Crystal  System  Method  Remark  Result
F-terminated amorphous Al₂O₃ (7.2 F nm⁻²)  surface Al atom (bonded to F and 4 O, and to Cl of the adsorbate; 1.8 Å below the adsorbate-free surface's top heavy atom) beside intact adsorbed HCl, surface coverage 0.90 nm⁻²  HSE06 ΔSCF on r2SCAN+rVV10 geometries  its lab check passed, but had no case like this; one small patch, and a learned potential made the glass; the surface is metastable, as it has a lower form; a bond of the surface opens  core-level Al 2p3/2 binding-energy shift (relative to the substrate's own line) 0.74 eV
clean (110)-oriented RuAl surface  surface Al atom (bonded to 6 Ru and 3 Al, and to O of the adsorbate; 0.1 Å above the adsorbate-free surface's top heavy atom) beside intact adsorbed SO2, surface coverage 1.00 nm⁻²  r2SCAN ΔSCF on r2SCAN+rVV10 geometries  its lab check passed, but had no case like this  core-level Al 2p3/2 binding-energy shift (relative to the substrate's own line) 0.69 eV; initial-state part of the Al 2p3/2 shift (relative to the substrate's own line) 0.69 eV; final-state (screening) part of the Al 2p3/2 shift (relative to the substrate's own line) 0.00 eV
clean (110)-oriented NiAl surface  surface Al atom (bonded to 6 Ni and 2 Al, and to O of the adsorbate; 0.2 Å above the adsorbate-free surface's top heavy atom) beside intact adsorbed hexafluoroacetylacetone (enol), surface coverage 1.08 nm⁻²  PBEsol ΔSCF on r2SCAN+rVV10 geometries  its lab check passed, but had no case like this  core-level Al 2p3/2 binding-energy shift (relative to the substrate's own line) 0.42 eV
partially F-terminated AlN(0001) (three F to every four top Al atoms)  surface Al atom (bonded to 3 N and 2 F; 1.7 Å below the surface's top heavy atom; one of 3 alike)  PBEsol ΔSCF on r2SCAN+rVV10 geometries  its lab check passed, but had no case like this; the slab has an unscreened polarization field; the slab's own field lowers the top's lines by roughly 0.55 eV against the substrate's  core-level Al 2p3/2 binding-energy shift (relative to the substrate's own line) 1.20 eV